Calculated properties

We ran r²SCAN on a strontium-for-hafnium substitution in o-HfO₂ (space group Pca2₁, #29) (most stable geometry for each charge state) (remark: not checked against measurements) and found that its relaxation volume ΔV_rel of the 0 charge state is 14.6 Å³, its dE_f/dε for biaxial strain in the (001) plane, tension positive, q = 0 is -202 meV/% and its strain derivative of the defect formation energy under uniaxial tension along [100], charge state 0 is -82 meV/%. We ran r²SCAN on interstitial H next to interstitial O in 4H-SiC (space group P63mc) (in its lowest form at each charge) (remark: not checked against measurements) and found that its defect relaxation volume in charge state +1 at E_F = E_VBM is 11.6 Å³, its relaxation volume at charge +1, Fermi level at the bottom of the conduction band is 12.0 Å³, its ∂E^f/∂ε_biax, (001) plane, tensile ε > 0, q = +1, E_F = VBM is -366 meV/%, its strain sensitivity of the defect formation energy under [100] uniaxial tensile stress, signed minimum over orientations (q = +1, Fermi level at VBM) is -191 meV/% and its formation energy change per unit tensile strain under [100] uniaxial stress, highest value over orientations, q = +1, E_F at the valence band maximum is -58 meV/%.